Compound, Symmetry, Case, Functional, Electron DP constant [eV]
ordered In0.5Ga0.5Te, R3m, "temperature: 600, bands: hse06, carriers: electrons, doping: 19", "strained cells' levels (r2SCAN, without spin-orbit coupling)", 2.5
Bi2CaMg4Sn, R-3m, "temperature: 900, bands: hse06, carriers: electrons, doping: 19", "strained cells' levels (r2SCAN, without spin-orbit coupling)", 4.1
HgLi2SnTe4, I-42m, "temperature: 600, bands: hse06, carriers: electrons, doping: 19", "strained cells' levels (r2SCAN, without spin-orbit coupling)", 1.8
BaCu2Se2SnTe2, P3_121, "temperature: 600, bands: hse06, carriers: electrons, doping: 19", "strained cells' levels (r2SCAN, without spin-orbit coupling)", 3.8
ScSe2Te2Y, P-1, "temperature: 600, bands: hse06, carriers: electrons, doping: 19", "strained cells' levels (r2SCAN, without spin-orbit coupling)", 4.4
GeSn2Te3, Pnma, -, "strained cells' levels (r2SCAN, without spin-orbit coupling)", 3.6
CuPbS3Sc, Cmcm, "temperature: 900, bands: hse06, carriers: electrons, doping: 19", "strained cells' levels (r2SCAN, without spin-orbit coupling)", 1.0
AlInRb2Sn4, P2_1, "temperature: 900, bands: hse06, carriers: electrons, doping: 19", "strained cells' levels (r2SCAN, without spin-orbit coupling)", 2.3
As2Pd3Se4, C2/c, "temperature: 600, bands: hse06, carriers: electrons, doping: 19", "strained cells' levels (r2SCAN, without spin-orbit coupling)", 1.7
Cl6CuRb2Sc, Fm-3m, "temperature: 300, bands: hse06, carriers: electrons, doping: 19", "strained cells' levels (r2SCAN, without spin-orbit coupling)", 1.8
AgB2CuSe4, P222_1, -, "strained cells' levels (r2SCAN, without spin-orbit coupling)", 2.7
CuPdSe2Cl, Pnma, "temperature: 600, bands: hse06, carriers: electrons, doping: 19", "strained cells' levels (r2SCAN, without spin-orbit coupling)", 3.4
AcAs, Fm-3m, "temperature: 600, bands: hse06, carriers: electrons, doping: 19", "strained cells' levels (r2SCAN, without spin-orbit coupling)", 4.6
Lu2Mo4O15, P2_1/c, -, "strained cells' levels (r2SCAN, without spin-orbit coupling)", 1.0
Bi4Pb5Sn2Te13, P-1, "temperature: 600, bands: hse06, carriers: electrons, doping: 19", "strained cells' levels (r2SCAN, without spin-orbit coupling)", 1.3
ordered Mg0.125Cd0.875Te2, P-1, -, "strained cells' levels (r2SCAN, without spin-orbit coupling)", 1.4